crystal & case & functional & remark & E$_{ads}$ of the molecule (negative = bound) [eV] \\
\hline
amorphous SiO2 with 4.1 OH per nm² & MoO2Cl2 adsorbed on a full inhibitor layer of aniline (bound by aniline + OH* → C6H6N* + H2O; 3.4 per nm²), less one molecule per cell,, 1.45 nm² cell & r2SCAN+rVV10 & not checked against measurements; one patch of a glass that a learned potential made; the slab has a lower form & -0.75 \\
clean W(110) surface & tetrakis(dimethylamido)molybdenum adsorbed on a full inhibitor layer of butanethiol (bound by BuSH → C4H9* + S* + ½ H2; 2.7 per nm²), less one molecule per cell,, slab cell with a surface area of 1.48 nm² & rev-vdW-DF2//r2SCAN+rVV10 & not checked against measurements; it binds more strongly between the inhibitors; its electronic state is in doubt & -1.08 \\
clean Ru(0001) surface & tetrakis(dimethylamido)hafnium adsorbed on a full inhibitor layer of butylphosphonic acid (bound by BuPO3H2 → PC4H10O3* + ½ H2; 5.7 per nm²), less one molecule per cell,, slab cell with a surface area of 1.57 nm² & r2SCAN+rVV10 & not checked against measurements; the reference layer relaxed to a lower form & -0.64 \\
amorphous Al$_{2}$O$_{3}$ with 7.2 OH/nm² & H2 adsorbed on a full inhibitor layer of hexamethyldisilazane (bound by SiMe3(NHSiMe3) + H* → SiC3H9* + SiC3H11N; 2.7 per nm²), slab cell with a surface area of 1.11 nm² & ωB97M-V//r2SCAN+rVV10 & r2SCAN+rVV10 missed its lab check on layers' densities and losses; one patch of a glass that a learned potential made; the slab has a lower form & -0.07 \\
amorphous Si$_{3}$N$_{4}$ surface with 4.3 NH$_{2}$ nm⁻² and 4.3 NH nm⁻² & (tert-butyl)(dimethylamino)dimethylsilane adsorbed, slab cell with a surface area of 1.16 nm² & ωB97M-V//r2SCAN+rVV10 & not checked against measurements; one patch of a glass that a learned potential made; the slab has a lower form & -0.80 \\
clean Mo(110) surface & bis(tert-butylimido)bis(dimethylamido)molybdenum adsorbed on a full inhibitor layer of (dimethylamino)trimethylsilane (bound by SiMe3(NMe2) → SiC5H14N* + ½ H2; 2.0 per nm²), slab cell with a surface area of 1.54 nm² & rev-vdW-DF2//r2SCAN+rVV10 & not checked against measurements; includes a rearrangement of the surface; the inhibitors move aside, over an unknown barrier & -1.08 \\